Calculated properties

## hexagonal Ge2La3PdSn3 [P-62m]
r2SCAN results
La 5d projected DOS at the Fermi level (states/eV per La atom): 0.58
La 4f projected DOS at the Fermi level (states/eV per La atom): 0.085
Pd 4d projected DOS at the Fermi level (states/eV per Pd atom): 0.25
Sn 5s projected DOS at the Fermi level (states/eV per Sn atom): 0.076
Sn 5p projected DOS at the Fermi level (states/eV per Sn atom): 0.32
Ge 4s projected DOS at the Fermi level (states/eV per Ge atom): 0.050

## orthorhombic Ca5STe4 [Immm]
r²SCAN+rVV10 results
C44: 22.4 GPa
C55: 42.9 GPa
C66: 22.9 GPa

## tetragonal AgCu2F8Na [I-4]
r²SCAN+U results
mean atoms-in-molecules (AIM) basin volume for Na: 8.8 Å^3
mean atoms-in-molecules (AIM) basin volume for Ag: 15.4 Å^3
mean atoms-in-molecules (AIM) basin volume for Cu: 9.8 Å^3
mean atoms-in-molecules (AIM) basin volume for F: 13.0 Å^3

## orthorhombic C7H16N2O [P21212]
r²SCAN+rVV10 results
heat of formation: -0.3 eV per atom